We ran rVV10 on FePt5Zn4 (P4/mmm, #123) and found that its net spin moment is 0.35 μB per atom.

When CuP2MoSe6 (C2) is calculated with rev-vdW-DF2, the highest spin moment of any atom is 2.048 μ_B.

When GaMnNO (Pca2_1, #29) is calculated with AK13 (remark: not the ground state), the net spin moment is 1.25 μB per atom.

We ran TASK on BaZrF6 (Fm-3m) and found that its median optical transition energy is 15.52 eV.